First-principles data

BaSrGeS4 in No. 11 | r2SCAN (remark: doubtful) | m_e* 0.83 m0
Ti4VIn3 in I4/mmm | HSE06 | V/N 17.7 A^3/atom
Hf2NbSn in No. 63 | r2SCAN | E_f -0.30 eV/atom
ScNbO4 in Cmmm | PBEsol | direction-averaged hole mass m_h (harmonic mean) 2.071 m0 | arithmetic mean of the Voigt and Reuss shear moduli 92.24 GPa | Hill-averaged Young's modulus 239.7 GPa | Poisson's ratio (Hill) 0.299 | polycrystalline longitudinal sound velocity 8.236 km/s
Ca2SrCuO4 in No. 65 | PBEsol | near-Fermi-level density of states (DOS, window half-width ≈ 0.2 eV) 0.088 states/eV per atom
Ga4SnSb2Se in No. 121 | r2SCAN | C33 79.91 GPa | C44 38.53 GPa | Poisson's ratio (Hill) 0.248 | polycrystalline longitudinal sound velocity 4.148 km/s | transverse elastic wave velocity in the polycrystal 2.402 km/s | Debye temperature from elastic wave velocities 261.7 K
C4Br2F6Te in No. 15, at 1.5 gigapascals | HSE06+D3 | first-shell F bond distance (max.) 1.336 Å | volume change -13.13 %
PdPt2Si4 in No. 166 | MACE-MPA-0 (machine-learned potential) | arithmetic mean of the Voigt and Reuss shear moduli 37.12 GPa | Hill-averaged Young's modulus 103.0 GPa | C11 171.2 GPa | C12 136.7 GPa | C13 111.3 GPa | C33 345.3 GPa
AuAsO4 in No. 15 | HSE06 | unit cell dimension a 7.994 Å | lattice constant b 6.175 Å | cell parameter along the c axis 7.822 Å | D_calc 5.820 g/cm³ | average nearest-neighbour interatomic distance 1.746 Å | conventional unit-cell parameter β 96.95 degrees
MgAgZn2Te4 in No. 40 | rev-vdW-DF2 | near-Fermi-level density of states (DOS, window half-width ≈ 0.4 eV) 0.404 states/eV per atom
chalcopyrite AuInSe2 | WC | computed electronic band gap 0.00 eV
CoInGe in P4/nmm | PBEsol+DMFT | maximum dynamically screened moment of a d shell in the paramagnetic state 0.350 Bohr magnetons | largest instantaneous d-electron local moment 1.389 Bohr magnetons | quasi-particle mass in units of the bare band mass 1.628
AmOBr, nanosheet | rev-vdW-DF2+U+SOC | total magnetic moment per atom 1.89 μB per atom
cubic perovskite KNiF3, under biaxial strain of +0.75% in the (001) plane | WC | highest spin magnetic moment among all atomic sites 1.552 Bohr magnetons [experiment: unstrained KNiF3 (perovskite, Pm-3m): ordered moment = 2.2 μB (for Ni)]
Ba2UP2O10 in No. 12 | MACE-MPA-0 (machine-learned potential) | E_f -3.05 eV/atom
Cu2In2SnSb in No. 160 | HSE06 | V/N 22.1 A^3/atom
RuSiO4 in No. 65 | WC | near-Fermi-level density of states (DOS, window half-width ≈ 0.2 eV) 0.392 states/eV per atom
CuGa4AlTe8 in No. 111 | PBEsol | computed smallest direct gap 0.152 eV
Ba7Bi3N2 in I4/mmm | r2SCAN | V/N 36.3 A^3/atom
Mg3Cd2ZnTe6 in No. 115 | LDA (remark: doubtful: it includes the strain energy of another functional's geometry) | E_f -0.57 eV/atom
AgCdHgBSe4 in No. 82, uniaxial strain ∥ [100]: +3% | evGW0@r2SCAN | computed smallest direct gap 0.605 eV
TaCu2In in P4/mmm | r2SCAN | computed electronic band gap 0.00 eV
WAu4 in No. 87, uniaxial strain ∥ [100]: +1% | r2SCAN | strain-induced change in total energy 0.303 meV per atom | uniaxial stress (+ tensile, − compressive) 0.628 GPa
C20H16Br2 in P-1, +1.5% biaxial strain in the (001) plane, other dimensions held | r2SCAN+rVV10 (remark: doubtful) | m_e* 1.59 m0
Au4InSb3 in No. 65 | r2SCAN | E_f -0.08 eV/atom
Zr4Cu3 in No. 139 | EAM (force field) | lowest zone-center optical phonon frequency (negative if imaginary) 73.13 cm⁻¹
ScOBr in No. 12, with the lattice vectors of ScOI | r2SCAN+D3(BJ) | average nearest-neighbour interatomic distance 2.352 Å | mean radius of the first coordination shell around the bromine site 3.565 Å
SrSbS4 in No. 2, under biaxial strain of -1.5% in the (001) plane | LDA | computed smallest direct gap 0.799 eV
LuSe5 in Cmcm, -3% biaxial strain in the (010) plane | optB88-vdW | near-Fermi-level density of states (DOS, window half-width ≈ 0.4 eV) 0.408 states/eV per atom
WS3 in No. 221, uniaxial strain ∥ [111]: +1% | r2SCAN (remark: doubtful: the k-mesh, or the interpolation on it, may be too coarse) | strain-induced change in total energy 0.592 meV per atom | uniaxial stress (+ tensile, − compressive) 0.781 GPa
NbPt2Se6 in No. 12 | HSE06+D3(BJ) (remark: doubtful: it includes the strain energy of another functional's geometry) | E_f -0.48 eV/atom
naphthalene (C10H8), at 1.5 gigapascals | r2SCAN+D3(BJ) | first-shell H bond distance (max.) 1.084 Å | volume change -9.042 %